Simulation summary

Compound  Symmetry  Case  Functional  Remark  Smallest-magnitude principal value of the ²⁵Mg hyperfine tensor [MHz]  Magnesium-25 hyperfine interaction along the principal axis of second-strongest coupling [MHz]  Largest-magnitude principal value of the ²⁵Mg hyperfine tensor [MHz]
MgO  Fm-3m  N on O's site next to N on O's site, charge +3, spin 1/2, about C2v symmetry, nucleus: Mg with 4 O at 1.89 to 2.11 Å and 2 N at 1.98 to 2.54 Å, 2.54 Å from the atom with the most spin, mean of 2 alike  HSE  the isotropic part lacks core polarization  -11.0  -11.1  -15.9
3C-SiC  F-43m  Mg on Si's site, 3C polytype, charge +1, spin 3/2, about Td symmetry, nucleus: Mg with 4 C at 2.13 Å, part of the defect, 2.13 Å from the atom with the most spin  HSE  the isotropic part lacks core polarization  12.0  12.0  12.0